[rev-vdW-DF2] parallel bilayer of H-WTe2 on SnS2 midway between AbC AbA and AbC BcB stacking, sites lettered from the bottom, anions in capitals, strained to a common lattice (remark: not checked against measurements; rough, as the gap is nearly or fully closed; sensitive to the choice of valence shells): energy relative to AbC AbA stacking = 15.41 meV per unit cell, van der Waals gap (distance between facing atomic planes) = 3.291 Å